Calculations on LaTa7O19 [P-6c2] with r²SCAN yield an electron polaron level below the CBM of 0.68 eV and an electron self-trapping energy of 0.21 eV.
With r²SCAN, we obtain for the (11-20) rhombohedral Mg₄Zn₁₂TeS₁₅ surface [R3m, rhombohedral] an E_surf of 0.94 J m-2.
Calculations on the (01-11) trigonal intermetallic FeCo₄Ga surface [P3m1, trigonal] with r²SCAN yield an E_surf of 2.34 J m-2.
With HSE, we obtain for monoclinic SbBO₃ [C2/c, monoclinic] a theoretical smallest direct band-gap energy Eg,dir of 4.77 eV and a theoretical band gap including spin-orbit coupling of 4.73 eV.